First-principles data

intermetallic Ta2Ru [I4/mmm, no. 139] by r2SCAN => E_f -0.33 eV/atom
Be2SnSiAs4 [I-4, no. 82] by PET-OMat-S (machine-learned potential) => E_f -0.19 eV/atom
intermetallic LaYSn2 [Amm2, no. 38] by SevenNet-l3i5 (machine-learned potential) => E_f -0.78 eV/atom
Ta2Nb2CN3 [Amm2, no. 38] by PBEsol => E_f -1.09 eV/atom